First-principles data

When the reaction Mg-O + H2 → Mg-H + H-O of one molecule with one Mg-O bond in amorphous-phase MgSiO₃ (initial state, molecule next to a typical 2.03 Å bond, attacked Mg [5 O], leaving O [1 Si, 2 Mg, 121° and 124° to the bond]) is calculated with r2SCAN+rVV10 (remark: a learned potential made the glass), the Bader effective charge of the Mg being attacked is 1.70 e, the Bader charge of the leaving oxygen is -1.64 e, the Bader charge on the attacking H atom of the molecule is -0.01 e and the Bader effective charge of the H atom that undergoes transfer is -0.02 e.